DFT results

Compound; System; Theory; Remark; E_seg vs. substitutional solute in bulk RuAl (E_seg < 0: segregation favored) [eV]
Mo substituting for Ru at the Σ3 (112)[1-10] symmetric tilt grain boundary in RuAl with the CsCl structure; one solute per 0.87 nm² of GB, occupying the Ru site that is most compressed; r2SCAN; "not checked against measurements; the host has moments that may be an artifact"; -0.10